Computed values

CdHgO2 (Pmmn)
functional: MACE-MPA-0 (machine-learned potential)
remark: doubtful: it includes the strain energy of another functional's geometry
energy of mixing from HgO and CdO in the Pnma structure: 78.44 meV/atom

ordered Cd$_{0.625}$Hg$_{0.375}$O (P1)
functional: N12
remark: doubtful: it includes the strain energy of another functional's geometry
energy of mixing from HgO and CdO in the Pnma structure: 18.79 meV/atom

Cd7HgO8 (Cmmm)
functional: SevenNet-l3i5+D3(BJ) (machine-learned potential)
energy of mixing from HgO and CdO in the Pnma structure: 13.43 meV/atom